DFT results

- orthorhombic ZnGeN2 (010), 9.6-Å-thick slab: HSE06@PBE computed band gap 3.0 eV; vs expt.: bulk ZnGeN2 (Pna21): band gap = 3.2 eV
- Bi2SSeTe (R3m), 2D slab, 3 ML: r²SCAN+rVV10 computed band gap 0.3 eV